Simulation summary

We ran DD-RSH-CAM on Ta on the La site in A-La$_2$O$_3$ (remark: a further charge may be stable) and found that its most positive thermodynamically stable charge state is 2 e and its lowest stable defect charge state is -4 e. We ran r2SCAN+rVV10 on an inhibitor layer of 1,3-diisopropylimidazol-2-ylidene (bound by IiPr → C9H15N2* + ½ H2) on pristine Ru(0001) (in-plane cell area 1.57 nm²) (remark: this method missed its lab check on layers' densities and losses) and found that its coverage at saturation, defined by site exhaustion or by further molecules gaining over 2.0 eV less than the first is 1.9 molecules per nm². We ran r2SCAN+rVV10 on wurtzite AlN with 12.5% Be and 12.5% Hf on the cation sublattice (zero external stress, random alloy modelled by one Al$_{36}$Be$_6$Hf$_6$N$_{48}$ SQS) (remark: linear only in small fields) and found that its low-frequency dielectric constant for E ⊥ c, clamped cell is 9.35 and its static k value along c at fixed strain is 15.38. We ran HSE06 ΔSCF on r2SCAN+rVV10 geometries on an N atom (in C9H17N2Zr; bonded to 2 C and Zr; accepting an H bond from O; one of 2 alike) of the adsorbed product of the step O-H* + ZrCp(NMe2)3 → O-Zr(C5H5)(NMe2)2* + HNMe2 on α-cristobalite SiO2(101) with 4.9 single silanols per nm² (coverage 0.61 per nm²) (remark: its lab check passed, but had no case like this; the product may have lower forms) and found that its N 1s BE (vs. E$_{vac}$ of the adsorbate-free surface, one-point calibration to experiment) is 403.51 eV.